Within LAK on r2SCAN geometries, a Ga atom (bonded to 4 O; 2.58 Å from the defect) at an O vacancy holding one H (charge +1; as H on metal; the missing O was bonded to 3 Ga; nearest metals Ga at 1.7 Å, Ga at 1.8 Å, Ga at 2.6 Å, Ga at 3.3 Å and Ga at 3.4 Å) in Ga-Zn-O in the amorphous phase (Ga:Zn at. ratio 5:1) (remark: such values missed their lab check; a learned potential made the glass; includes a lasting rearrangement of the glass) is found to have a ⁷¹Ga quadrupole coupling constant (C_Q) of 19.2 MHz.

Within LAK on r2SCAN geometries, a Ga atom (bonded to 4 O; 2.47 Å from the defect) at interstitial H (charge +1; as a hydroxyl; nearest metals Ga at 2.5 Å, In at 2.7 Å, Zn at 2.8 Å, Ga at 3.1 Å and In at 3.1 Å) in amorphous In-Ga-Zn oxide (In:Ga:Zn = 3:2:1) (remark: such values missed their lab check; a learned potential made the glass; includes a lasting rearrangement of the glass) is found to have a ⁷¹Ga quadrupole coupling constant (C_Q) of -11.8 MHz.

Within HSE06 on r2SCAN geometries, a Ga atom (bonded to 4 O; 3.45 Å from the defect) at an O vacancy holding one H (charge -1; as H on metal; the missing O was bonded to 2 Ga and 1 Zn; nearest metals Ga at 1.5 Å, Ga at 1.5 Å, Zn at 2.0 Å, Zn at 3.8 Å and In at 3.8 Å) in amorphous-phase InGaZnO4 (remark: such values missed their lab check; a learned potential made the glass; metals trap two of the electrons, and in HSE06 such forms are almost never as stable as charge +1) is found to have a ⁷¹Ga quadrupole coupling constant (C_Q) of 11.0 MHz.

A Ga atom (bonded to 5 O at 1.86 to 2.14 Å) in Ga-Zn-O in the amorphous phase (Ga:Zn at. ratio 1:1) (defect-free, quenched sample 4) was studied in r2SCAN (remark: such values missed their lab check; a learned potential made the glass), where its ⁷¹Ga quadrupole coupling constant (C_Q) equals 12.7 MHz and its quadrupolar asymmetry equals 0.53.

A Ga atom (bonded to 4 O; 3.75 Å from the defect) at an O vacancy (charge 0; the missing O was bonded to 3 Ga; nearest metals Ga at 1.5 Å, Ga at 1.6 Å, Ga at 2.1 Å, Ga at 3.3 Å and Ga at 3.4 Å) in In-Ga-O in the amorphous phase (In:Ga at. ratio 1:5) was studied in LAK on r2SCAN geometries (remark: such values missed their lab check; a learned potential made the glass; the sign means little, as η is near 1), where its ⁷¹Ga quadrupole coupling constant (C_Q) equals 23.9 MHz.

A Ga atom (bonded to 4 O; 2.43 Å from the defect) at interstitial H (charge -1; as a hydroxyl; nearest metals Ga at 2.4 Å, Zn at 2.5 Å, Zn at 2.6 Å, Zn at 2.6 Å and Ga at 2.7 Å) in Ga-Zn-O in the amorphous phase (Ga:Zn at. ratio 2:1) was studied in r2SCAN (remark: such values missed their lab check; a learned potential made the glass; metals trap two of the electrons; includes a lasting rearrangement of the glass), where its ⁷¹Ga quadrupole coupling constant (C_Q) equals 12.2 MHz and its quadrupolar asymmetry equals 0.85.

Within r2SCAN, a Ga atom (bonded to 5 O; 2.40 Å from the defect) at interstitial H (charge -1; as a hydroxyl; nearest metals Ga at 2.4 Å, In at 2.5 Å, In at 2.7 Å, In at 2.9 Å and In at 3.0 Å) in amorphous In-Ga oxide (In:Ga = 2:1) (remark: such values missed their lab check; a learned potential made the glass; the structure isn't a minimum in HSE06; it may ionize in a larger cell; metals trap two of the electrons, and in HSE06 such forms are almost never as stable as charge +1) is found to have a ⁷¹Ga quadrupole coupling constant (C_Q) of 13.0 MHz and a quadrupolar asymmetry of 0.28.

A Ga atom (bonded to 4 O; 3.78 Å from the defect) at an O vacancy (charge 0; the missing O was bonded to 2 In, 1 Ga and 1 Zn; nearest metals Zn at 1.7 Å, In at 2.1 Å, In at 2.1 Å, Ga at 2.5 Å and In at 3.3 Å) in a-In–Ga–Zn–O with cation ratio In:Ga:Zn = 1:2:1 was studied in HSE06 on r2SCAN geometries (remark: such values missed their lab check; a learned potential made the glass), where its ⁷¹Ga quadrupole coupling constant (C_Q) equals 13.9 MHz.